Calculated properties

Within r2SCAN+rVV10, CuNi5Ag6Al4 [Fmm2] (remark: doubtful: it includes the strain energy of another functional's geometry) is found to have a formation energy from the elements of -0.05 eV/atom.
The (110) surface of Pd3AuZn4 [P4/mmm] (8.2 Å film) was studied in DFT (PBEsol), where its surface formation energy equals 1.45 J/m².
Sb6S2Se2Te5 [P-1] was studied in BEEF-vdW (remark: doubtful), where its electronic density of states near the Fermi level (within about 0.4 eV) equals 0.099 states/eV per atom.
Within DFT (PBEsol), the (11-20) facet of LaFe2Si [R-3m] (6.1 Å thick film) is found to have a net magnetization of 0.68 μB/atom.
Within rev-vdW-DF2, the (001) facet of Ti3Pd4 [I4/mmm] (10.2 Å thick film) is found to have an electronic density of states near the Fermi level (within about 0.2 eV) of 1.204 states/eV per atom.
Within HSE06 hybrid DFT, pyrite-type GeN2 is found to have a calculated energy band gap of 3.90 eV.
In substituting for Si in Pt3Si [C2/m] (1 in 8) was studied in HSE06 hybrid DFT, where its ΔE_sub equals 1.29 eV.
AgTlI2 [I4/mcm] was studied in DFT (PBEsol), where its calculated minimum direct band gap equals 1.224 eV.
Within WC, a S_N center (next to 1 Ta and 5 Zr) in Zr5TaN6 [Pm] (on 1 of 12 sublattice sites) is found to have an electronic density of states near the Fermi level (within about 0.4 eV) of 0.351 states/eV per atom.
A V_Se× center in MnNiSe2O8 [P-3m1] (36-atom supercell) was studied in DFT (PBEsol) (remark: not the ground state; doubtful), where its net μ_spin per cell equals 15 μ_B.
Within rev-vdW-DF2, Ca4Ag4Te4I3Cl [Cm] is found to have a formation energy from the elements of -1.20 eV/atom.
Within HSE06 hybrid DFT, the (100) facet of SrMg2InSn [I4mm] (11.7 Å thick film) is found to have a calculated energy band gap of 0.00 eV.